When the ReTaSi4(100) surface [C2/m] (7.9 Å slab) is calculated with PBE, the work function is 4.91 eV.